{"compound": "Li4O(O2)", "space_group": "C2/m", "method": "r²SCAN", "ΔE_f [eV atom⁻¹]": -1.68}